Relaxed structures from a DFT study of H on N's site at the threading edge (a-type) dislocation in AlN (P63mc)

They can include metastable forms and reference structures, such as a clean host or a free molecule. Learned potentials proposed many of the starting structures, and made any amorphous part.

The defect in the perfect supercell (Al336HN335), relaxed in r2SCAN:
672
Lattice="17.088 -18.8346 0 20.1949 18.8346 0 0 0 9.9566" pbc="T T T"
Al 1.629 -0.916 0.026
Al 3.171 1.741 0.031
H 2.798 0.181 0.336
N 17.107 -17.051 1.842
N 15.535 -14.351 1.877
N 18.642 -14.342 1.883
N 21.751 -14.341 1.886
N 10.872 -11.658 1.88
N 13.98 -11.659 1.88
N 17.086 -11.657 1.881
N 20.194 -11.656 1.885
N 23.302 -11.655 1.884
N 9.319 -8.967 1.881
N 12.426 -8.967 1.881
N 15.533 -8.967 1.881
N 18.64 -8.967 1.883
N 21.747 -8.967 1.884
N 24.854 -8.966 1.883
N 7.765 -6.276 1.881
N 10.872 -6.276 1.881
N 13.979 -6.277 1.881
N 17.086 -6.277 1.882
N 20.193 -6.277 1.883
N 23.3 -6.277 1.883
N 26.408 -6.277 1.883
N 29.515 -6.276 1.883
N 6.209 -3.585 1.88
N 9.318 -3.585 1.881
N 12.425 -3.586 1.881
N 15.532 -3.586 1.882
N 18.64 -3.587 1.882
N 21.747 -3.587 1.882
N 24.854 -3.586 1.882
N 27.961 -3.586 1.882
N 31.068 -3.586 1.883
N 1.522 -0.92 1.928
N 4.649 -0.889 1.889
N 7.764 -0.893 1.88
N 10.872 -0.895 1.881
N 13.979 -0.896 1.882
N 17.086 -0.896 1.882
N 20.193 -0.896 1.882
N 23.3 -0.896 1.882
N 26.407 -0.896 1.882
N 29.514 -0.896 1.881
N 32.62 -0.895 1.88
N 35.723 -0.9 1.882
N 3.115 1.836 1.931
N 6.218 1.8 1.883
N 9.325 1.798 1.882
N 12.429 1.796 1.882
N 15.535 1.795 1.882
N 18.641 1.794 1.882
N 21.747 1.794 1.882
N 24.854 1.794 1.882
N 27.961 1.795 1.881
N 31.068 1.795 1.88
N 34.178 1.795 1.877
N 7.77 4.49 1.884
N 10.876 4.488 1.883
N 13.982 4.487 1.882
N 17.088 4.485 1.882
N 20.194 4.485 1.882
N 23.301 4.484 1.882
N 26.407 4.485 1.881
N 29.514 4.485 1.88
N 32.621 4.486 1.878
N 9.322 7.179 1.883
N 12.428 7.178 1.883
N 15.534 7.177 1.883
N 18.64 7.175 1.883
N 21.747 7.174 1.882
N 24.854 7.175 1.881
N 27.961 7.175 1.881
N 10.874 9.868 1.883
N 13.981 9.868 1.883
N 17.087 9.867 1.883
N 20.193 9.865 1.883
N 23.3 9.864 1.882
N 26.408 9.865 1.881
N 15.533 12.558 1.883
N 18.639 12.556 1.883
N 21.746 12.553 1.883
N 24.854 12.553 1.881
N 17.086 15.248 1.885
N 20.189 15.243 1.885
N 23.299 15.243 1.882
Al 13.98 -15.246 2.467
Al 17.093 -15.249 2.455
Al 20.197 -15.221 2.492
Al 12.426 -12.554 2.469
Al 15.534 -12.555 2.468
Al 18.638 -12.55 2.472
Al 21.75 -12.55 2.475
Al 10.872 -9.864 2.47
Al 13.979 -9.864 2.47
Al 17.086 -9.863 2.471
Al 20.194 -9.863 2.473
Al 23.301 -9.863 2.473
Al 26.409 -9.863 2.473
Al 9.318 -7.172 2.47
Al 12.425 -7.173 2.47
Al 15.532 -7.173 2.471
Al 18.639 -7.173 2.472
Al 21.747 -7.173 2.472
Al 24.854 -7.173 2.472
Al 27.961 -7.173 2.472
Al 4.66 -4.486 2.469
Al 7.763 -4.481 2.469
Al 10.871 -4.482 2.47
Al 13.978 -4.482 2.471
Al 17.086 -4.483 2.471
Al 20.193 -4.483 2.472
Al 23.3 -4.483 2.472
Al 26.407 -4.483 2.472
Al 29.514 -4.483 2.472
Al 3.103 -1.798 2.484
Al 6.207 -1.789 2.463
Al 9.316 -1.791 2.47
Al 12.425 -1.792 2.47
Al 15.532 -1.793 2.471
Al 18.64 -1.793 2.471
Al 21.747 -1.793 2.471
Al 24.854 -1.793 2.471
Al 27.961 -1.793 2.471
Al 31.067 -1.792 2.471
Al 34.17 -1.793 2.472
Al 1.566 0.891 2.474
Al 4.664 0.904 2.486
Al 7.771 0.899 2.47
Al 10.876 0.899 2.471
Al 13.981 0.898 2.471
Al 17.087 0.898 2.471
Al 20.194 0.897 2.471
Al 23.3 0.897 2.471
Al 26.407 0.898 2.471
Al 29.514 0.898 2.47
Al 32.622 0.898 2.468
Al 35.735 0.895 2.454
Al 6.216 3.594 2.473
Al 9.323 3.591 2.472
Al 12.428 3.59 2.472
Al 15.534 3.589 2.472
Al 18.64 3.588 2.471
Al 21.747 3.588 2.471
Al 24.854 3.588 2.471
Al 27.961 3.588 2.47
Al 31.067 3.589 2.469
Al 7.768 6.283 2.473
Al 10.875 6.281 2.472
Al 13.981 6.28 2.472
Al 17.087 6.279 2.472
Al 20.194 6.278 2.471
Al 23.301 6.278 2.471
Al 26.407 6.279 2.47
Al 29.514 6.279 2.47
Al 12.427 8.971 2.472
Al 15.534 8.97 2.472
Al 18.64 8.969 2.472
Al 21.747 8.968 2.471
Al 24.854 8.969 2.471
Al 27.961 8.97 2.47
Al 13.98 11.661 2.472
Al 17.086 11.66 2.473
Al 20.193 11.658 2.473
Al 23.301 11.658 2.471
Al 26.408 11.659 2.47
Al 18.638 14.347 2.474
Al 21.745 14.348 2.472
Al 15.532 14.351 2.473
Al 20.175 17.029 2.49
N 13.978 -15.245 4.366
N 17.087 -15.245 4.357
N 20.194 -15.236 4.39
N 12.426 -12.554 4.369
N 15.533 -12.553 4.368
N 18.639 -12.553 4.373
N 21.748 -12.553 4.376
N 10.872 -9.864 4.37
N 13.979 -9.863 4.37
N 17.086 -9.864 4.371
N 20.193 -9.864 4.373
N 23.301 -9.863 4.373
N 26.408 -9.863 4.372
N 9.318 -7.173 4.37
N 12.425 -7.173 4.37
N 15.532 -7.173 4.371
N 18.64 -7.173 4.372
N 21.747 -7.173 4.372
N 24.854 -7.173 4.372
N 27.961 -7.173 4.372
N 4.66 -4.486 4.368
N 7.764 -4.482 4.37
N 10.871 -4.482 4.37
N 13.979 -4.483 4.371
N 17.086 -4.483 4.371
N 20.193 -4.483 4.372
N 23.3 -4.483 4.372
N 26.407 -4.483 4.372
N 29.514 -4.483 4.372
N 3.102 -1.794 4.382
N 6.211 -1.791 4.366
N 9.318 -1.791 4.37
N 12.426 -1.792 4.371
N 15.533 -1.793 4.371
N 18.64 -1.793 4.371
N 21.747 -1.793 4.371
N 24.854 -1.793 4.371
N 27.961 -1.793 4.371
N 31.067 -1.792 4.371
N 34.173 -1.792 4.372
N 1.547 0.902 4.375
N 4.66 0.903 4.383
N 7.77 0.899 4.368
N 10.875 0.899 4.371
N 13.981 0.898 4.371
N 17.087 0.898 4.371
N 20.194 0.897 4.371
N 23.3 0.897 4.371
N 26.407 0.898 4.371
N 29.514 0.898 4.37
N 32.62 0.898 4.367
N 35.728 0.898 4.357
N 6.213 3.596 4.372
N 9.321 3.591 4.372
N 12.428 3.59 4.371
N 15.534 3.589 4.371
N 18.64 3.588 4.371
N 21.747 3.588 4.371
N 24.854 3.588 4.371
N 27.961 3.588 4.37
N 31.067 3.589 4.369
N 7.767 6.283 4.373
N 10.874 6.281 4.372
N 13.981 6.28 4.372
N 17.087 6.279 4.372
N 20.194 6.278 4.371
N 23.3 6.278 4.371
N 26.407 6.279 4.37
N 29.514 6.279 4.369
N 12.427 8.971 4.372
N 15.533 8.97 4.372
N 18.64 8.969 4.372
N 21.747 8.968 4.371
N 24.854 8.969 4.37
N 27.961 8.969 4.37
N 13.98 11.661 4.372
N 17.087 11.661 4.373
N 20.192 11.659 4.372
N 23.3 11.659 4.371
N 26.408 11.659 4.37
N 21.742 14.348 4.371
N 15.533 14.352 4.373
N 18.639 14.351 4.375
N 20.186 17.038 4.388
Al 17.079 -17.035 4.946
Al 15.532 -14.347 4.951
Al 18.638 -14.345 4.963
Al 21.75 -14.345 4.971
Al 10.872 -11.657 4.958
Al 13.978 -11.657 4.958
Al 17.085 -11.656 4.96
Al 20.194 -11.657 4.963
Al 23.302 -11.657 4.963
Al 9.318 -8.966 4.959
Al 12.425 -8.966 4.959
Al 15.532 -8.966 4.96
Al 18.64 -8.967 4.961
Al 21.747 -8.967 4.962
Al 24.854 -8.967 4.962
Al 7.765 -6.275 4.959
Al 10.871 -6.276 4.959
Al 13.979 -6.276 4.96
Al 17.086 -6.277 4.96
Al 20.193 -6.277 4.961
Al 23.3 -6.277 4.961
Al 26.408 -6.277 4.961
Al 29.515 -6.276 4.961
Al 6.211 -3.584 4.959
Al 9.317 -3.585 4.959
Al 12.425 -3.586 4.96
Al 15.532 -3.586 4.96
Al 18.639 -3.586 4.96
Al 21.747 -3.586 4.961
Al 24.854 -3.586 4.961
Al 27.961 -3.586 4.961
Al 31.068 -3.586 4.961
Al 1.548 -0.893 4.96
Al 4.661 -0.896 4.96
Al 7.764 -0.895 4.96
Al 10.872 -0.895 4.96
Al 13.979 -0.896 4.96
Al 17.086 -0.896 4.96
Al 20.193 -0.896 4.96
Al 23.3 -0.896 4.96
Al 26.407 -0.896 4.96
Al 29.514 -0.896 4.96
Al 32.62 -0.895 4.96
Al 35.725 -0.895 4.963
Al 3.101 1.798 4.961
Al 6.22 1.801 4.956
Al 9.322 1.796 4.959
Al 12.428 1.796 4.96
Al 15.534 1.795 4.96
Al 18.64 1.794 4.96
Al 21.747 1.794 4.96
Al 24.854 1.794 4.96
Al 27.96 1.795 4.959
Al 31.067 1.795 4.958
Al 34.173 1.796 4.951
Al 7.769 4.489 4.961
Al 10.875 4.487 4.961
Al 13.981 4.486 4.961
Al 17.087 4.485 4.961
Al 20.194 4.485 4.96
Al 23.3 4.485 4.96
Al 26.407 4.485 4.96
Al 29.513 4.486 4.958
Al 32.619 4.487 4.957
Al 9.321 7.178 4.962
Al 12.428 7.177 4.961
Al 15.534 7.177 4.961
Al 18.64 7.175 4.961
Al 21.747 7.175 4.96
Al 24.854 7.175 4.96
Al 27.96 7.176 4.959
Al 10.874 9.868 4.962
Al 13.98 9.868 4.961
Al 17.087 9.867 4.962
Al 20.193 9.865 4.961
Al 23.3 9.865 4.96
Al 26.407 9.866 4.959
Al 15.533 12.558 4.962
Al 18.64 12.557 4.963
Al 21.746 12.555 4.96
Al 24.854 12.556 4.959
Al 17.086 15.248 4.962
Al 20.192 15.246 4.97
Al 23.299 15.24 4.955
N 17.059 -17.023 6.843
N 6.224 1.805 6.847
N 23.299 15.235 6.846
N 18.639 -14.35 6.864
N 21.744 -14.354 6.872
N 15.528 -14.343 6.852
N 10.872 -11.657 6.858
N 13.978 -11.656 6.858
N 17.087 -11.658 6.861
N 20.193 -11.659 6.863
N 23.3 -11.659 6.864
N 9.318 -8.967 6.859
N 12.425 -8.966 6.859
N 15.533 -8.967 6.86
N 18.64 -8.968 6.861
N 21.747 -8.968 6.862
N 24.854 -8.968 6.862
N 7.765 -6.276 6.859
N 10.872 -6.276 6.859
N 13.979 -6.277 6.86
N 17.086 -6.277 6.86
N 20.193 -6.277 6.861
N 23.3 -6.277 6.861
N 26.407 -6.277 6.861
N 29.515 -6.276 6.861
N 6.21 -3.583 6.86
N 9.317 -3.585 6.859
N 12.425 -3.586 6.86
N 15.533 -3.586 6.86
N 18.64 -3.587 6.86
N 21.747 -3.587 6.861
N 24.854 -3.587 6.861
N 27.961 -3.586 6.861
N 31.068 -3.586 6.861
N 1.552 -0.88 6.872
N 4.658 -0.894 6.854
N 7.762 -0.894 6.861
N 10.872 -0.895 6.86
N 13.979 -0.896 6.86
N 17.086 -0.896 6.86
N 20.193 -0.896 6.86
N 23.3 -0.896 6.86
N 26.407 -0.896 6.86
N 29.514 -0.896 6.86
N 32.622 -0.895 6.86
N 35.729 -0.894 6.863
N 3.091 1.787 6.874
N 9.325 1.798 6.858
N 12.429 1.796 6.86
N 15.534 1.795 6.86
N 18.641 1.794 6.86
N 21.747 1.794 6.86
N 24.854 1.794 6.86
N 27.96 1.795 6.859
N 31.065 1.795 6.858
N 34.167 1.797 6.851
N 7.769 4.49 6.861
N 10.876 4.488 6.861
N 13.982 4.487 6.861
N 17.088 4.486 6.861
N 20.194 4.485 6.86
N 23.3 4.484 6.86
N 26.407 4.485 6.859
N 29.513 4.486 6.858
N 32.618 4.488 6.857
N 9.321 7.179 6.862
N 12.428 7.178 6.861
N 15.534 7.177 6.861
N 18.64 7.176 6.861
N 21.747 7.175 6.86
N 24.854 7.175 6.86
N 27.96 7.176 6.859
N 10.874 9.868 6.861
N 13.981 9.868 6.861
N 17.087 9.868 6.862
N 20.193 9.865 6.861
N 23.3 9.864 6.86
N 26.407 9.865 6.859
N 15.534 12.559 6.862
N 18.641 12.56 6.863
N 21.746 12.554 6.86
N 24.854 12.553 6.858
N 17.088 15.249 6.862
N 20.196 15.254 6.871
Al 13.976 -15.243 7.443
Al 17.079 -15.232 7.442
Al 12.425 -12.553 7.447
Al 15.53 -12.551 7.447
Al 10.872 -9.863 7.448
Al 13.978 -9.862 7.448
Al 17.086 -9.864 7.449
Al 9.318 -7.172 7.449
Al 12.425 -7.172 7.449
Al 15.532 -7.173 7.449
Al 18.64 -7.174 7.45
Al 4.659 -4.488 7.447
Al 7.763 -4.481 7.449
Al 10.87 -4.481 7.449
Al 13.978 -4.482 7.449
Al 17.086 -4.483 7.449
Al 20.193 -4.483 7.45
Al 23.3 -4.483 7.45
Al 26.407 -4.483 7.45
Al 3.11 -1.807 7.433
Al 9.316 -1.791 7.45
Al 12.425 -1.792 7.449
Al 15.532 -1.793 7.449
Al 18.64 -1.793 7.45
Al 21.747 -1.793 7.45
Al 24.854 -1.793 7.45
Al 27.961 -1.793 7.449
Al 31.068 -1.793 7.449
Al 1.51 0.921 7.443
Al 4.675 0.903 7.433
Al 7.771 0.901 7.447
Al 10.876 0.899 7.449
Al 13.981 0.898 7.449
Al 17.087 0.898 7.45
Al 20.194 0.897 7.45
Al 23.3 0.897 7.449
Al 26.407 0.898 7.449
Al 29.513 0.898 7.448
Al 32.617 0.899 7.447
Al 35.712 0.899 7.442
Al 9.323 3.591 7.45
Al 12.428 3.59 7.45
Al 15.534 3.589 7.45
Al 18.64 3.588 7.45
Al 21.747 3.588 7.449
Al 24.854 3.588 7.449
Al 27.96 3.588 7.448
Al 31.066 3.589 7.447
Al 17.087 6.279 7.45
Al 20.194 6.278 7.45
Al 23.3 6.278 7.449
Al 26.407 6.279 7.449
Al 29.514 6.28 7.448
Al 21.747 8.968 7.45
Al 24.854 8.969 7.449
Al 27.961 8.97 7.448
Al 23.301 11.658 7.449
Al 26.408 11.659 7.448
Al 20.19 -15.255 7.461
Al 18.64 -12.555 7.452
Al 21.746 -12.557 7.454
Al 20.193 -9.865 7.451
Al 23.3 -9.865 7.451
Al 26.408 -9.863 7.451
Al 21.747 -7.174 7.451
Al 24.854 -7.174 7.451
Al 27.961 -7.173 7.45
Al 29.515 -4.483 7.45
Al 6.206 -1.788 7.459
Al 34.175 -1.792 7.451
Al 6.218 3.591 7.453
Al 7.768 6.282 7.451
Al 10.875 6.281 7.45
Al 13.981 6.28 7.45
Al 12.427 8.971 7.451
Al 15.534 8.971 7.45
Al 18.64 8.969 7.45
Al 13.98 11.662 7.451
Al 17.087 11.662 7.451
Al 20.193 11.659 7.451
Al 21.748 14.347 7.452
Al 15.534 14.352 7.451
Al 18.642 14.354 7.454
Al 20.199 17.05 7.461
N 13.977 -15.244 9.343
N 17.081 -15.236 9.34
N 12.425 -12.554 9.347
N 15.532 -12.554 9.347
N 10.872 -9.864 9.348
N 13.979 -9.863 9.348
N 17.087 -9.866 9.349
N 9.318 -7.172 9.348
N 12.425 -7.173 9.348
N 15.533 -7.174 9.349
N 18.64 -7.175 9.35
N 4.666 -4.502 9.346
N 7.762 -4.48 9.349
N 10.871 -4.482 9.349
N 13.979 -4.483 9.349
N 17.086 -4.483 9.349
N 20.193 -4.484 9.35
N 23.3 -4.484 9.35
N 26.408 -4.483 9.35
N 3.115 -1.867 9.307
N 9.315 -1.791 9.349
N 12.425 -1.792 9.349
N 15.533 -1.793 9.349
N 18.64 -1.793 9.35
N 21.747 -1.793 9.35
N 24.854 -1.793 9.35
N 27.962 -1.793 9.349
N 31.07 -1.792 9.349
N 4.733 0.929 9.307
N 7.788 0.902 9.347
N 10.881 0.899 9.348
N 13.983 0.898 9.349
N 17.088 0.897 9.349
N 20.194 0.897 9.35
N 23.3 0.897 9.349
N 26.407 0.898 9.349
N 29.513 0.898 9.348
N 32.619 0.899 9.347
N 35.714 0.898 9.339
N 9.325 3.593 9.35
N 12.429 3.59 9.35
N 15.535 3.589 9.35
N 18.641 3.588 9.35
N 21.747 3.588 9.349
N 24.854 3.588 9.349
N 27.961 3.588 9.348
N 31.067 3.589 9.347
N 17.087 6.279 9.35
N 20.193 6.278 9.35
N 23.3 6.278 9.349
N 26.408 6.278 9.348
N 29.514 6.279 9.348
N 21.746 8.967 9.35
N 24.854 8.967 9.349
N 27.962 8.968 9.348
N 23.3 11.655 9.349
N 26.41 11.655 9.348
N 20.188 -15.287 9.364
N 18.643 -12.563 9.351
N 21.744 -12.563 9.354
N 20.193 -9.867 9.351
N 23.299 -9.866 9.351
N 26.408 -9.862 9.351
N 21.747 -7.175 9.35
N 24.854 -7.174 9.35
N 27.962 -7.172 9.35
N 29.515 -4.482 9.35
N 6.192 -1.78 9.358
N 34.183 -1.791 9.351
N 6.224 3.6 9.352
N 7.769 6.285 9.351
N 10.875 6.282 9.35
N 13.981 6.281 9.35
N 12.427 8.972 9.35
N 15.534 8.971 9.35
N 18.639 8.969 9.35
N 13.981 11.662 9.351
N 17.088 11.663 9.351
N 20.191 11.656 9.35
N 21.743 14.338 9.351
N 15.536 14.353 9.351
N 18.646 14.359 9.353
N 20.226 17.067 9.363
Al 17.09 -17.044 9.877
Al 18.644 -14.36 9.942
Al 21.749 -14.359 9.944
Al 15.527 -14.346 9.936
Al 10.872 -11.657 9.937
Al 13.978 -11.656 9.937
Al 17.088 -11.661 9.937
Al 20.193 -11.661 9.942
Al 23.3 -11.66 9.941
Al 9.318 -8.966 9.937
Al 12.425 -8.966 9.937
Al 15.533 -8.968 9.938
Al 18.64 -8.968 9.939
Al 21.747 -8.968 9.94
Al 24.854 -8.968 9.94
Al 7.764 -6.274 9.937
Al 10.871 -6.275 9.938
Al 13.979 -6.277 9.938
Al 17.086 -6.277 9.939
Al 20.193 -6.277 9.939
Al 23.3 -6.277 9.939
Al 26.407 -6.277 9.939
Al 29.515 -6.276 9.939
Al 6.205 -3.577 9.936
Al 9.316 -3.584 9.938
Al 12.424 -3.586 9.938
Al 15.532 -3.586 9.938
Al 18.639 -3.587 9.939
Al 21.747 -3.587 9.939
Al 24.854 -3.587 9.939
Al 27.961 -3.586 9.939
Al 31.069 -3.586 9.939
Al 4.604 -0.862 9.936
Al 7.755 -0.893 9.936
Al 10.87 -0.895 9.938
Al 13.979 -0.896 9.938
Al 17.086 -0.896 9.939
Al 20.193 -0.896 9.939
Al 23.3 -0.896 9.939
Al 26.407 -0.896 9.938
Al 29.515 -0.896 9.938
Al 32.625 -0.895 9.937
Al 35.74 -0.893 9.941
Al 6.247 1.807 9.935
Al 9.332 1.798 9.939
Al 12.431 1.796 9.939
Al 15.535 1.795 9.939
Al 18.641 1.794 9.939
Al 21.747 1.794 9.939
Al 24.854 1.794 9.938
Al 27.96 1.795 9.938
Al 31.066 1.795 9.937
Al 34.168 1.799 9.936
Al 7.774 4.493 9.941
Al 10.877 4.488 9.939
Al 13.982 4.487 9.939
Al 17.087 4.485 9.939
Al 20.194 4.485 9.939
Al 23.3 4.484 9.938
Al 26.407 4.485 9.938
Al 29.513 4.486 9.937
Al 32.618 4.488 9.935
Al 9.322 7.18 9.94
Al 12.428 7.178 9.94
Al 15.534 7.177 9.939
Al 18.64 7.175 9.939
Al 21.747 7.174 9.939
Al 24.854 7.174 9.938
Al 27.961 7.175 9.937
Al 10.874 9.869 9.94
Al 13.981 9.868 9.94
Al 17.088 9.868 9.939
Al 20.193 9.864 9.939
Al 23.3 9.863 9.938
Al 26.409 9.864 9.938
Al 21.745 12.548 9.94
Al 24.858 12.547 9.938
Al 15.534 12.559 9.94
Al 18.642 12.56 9.94
Al 23.307 15.216 9.934
Al 17.089 15.25 9.941
Al 20.204 15.254 9.944
